Calculated properties

Within LAK on r2SCAN geometries, an O atom (bonded to 2 Ga and 2 Zn at 1.87 to 2.16 Å) in melt-quenched amorphous InGaZnO₄ (quench rate 270 K/ps) (quenched structure 5, no defects) (remark: such values missed their lab check; a learned potential made the glass) is found to have a quadrupole coupling C_Q of ¹⁷O of -2.34 MHz.